We ran r2SCAN ΔSCF on r2SCAN+rVV10 geometries on a surface Ti atom (bonded to 3 O and 3 N; 0.9 Å below the surface's top heavy atom; one of 12 alike) of TiN(111), with a full layer of O in the places of the next N (remark: its lab check passed, but had no case like this; an idealized termination) and found that its Ti 2p3/2 binding energy shift relative to the substrate peak is 0.66 eV, its initial-state contribution to the Ti 2p3/2 core-level shift relative to the substrate peak is 0.79 eV and its Ti 2p3/2 core-level shift from the substrate line (final-state part only) is -0.13 eV.